First-principles data

When Zr-site Zn in baddeleyite (ZrO2) (in the q = -2 charge state) is calculated with r²SCAN, the shortest Zn–O interatomic distance is 2.00 angstrom, the bond-stretching force constant k between Zn and its nearest O neighbor is 4.1 eV/Å², the 2nd shortest Zn-O interatomic distance around Zn is 2.06 angstrom, the radial Zn–O force constant k_r (2nd closest neighbouring O atom) is 1.8 eV/Å², the 3rd shortest Zn–O interatomic distance is 2.16 angstrom and the k_stretch(Zn–O) for the 3rd nearest O is -0.1 eV/Å².